amorphous InGaZnO4 (cooled at 3 K/ps), Ga atom (bonded to 4 O; 2.80 Å from the defect) at an O vacancy (charge +2; the missing O was bonded to 3 In; nearest metals In at 2.3 Å, In at 2.6 Å, In at 2.7 Å, Ga at 2.8 Å and Ga at 3.1 Å)
functional: LAK on r²SCAN geometries
remark: such values missed their lab check; a learned potential made the glass
quadrupole interaction constant C_Q of the ⁷¹Ga nucleus: 24.4 MHz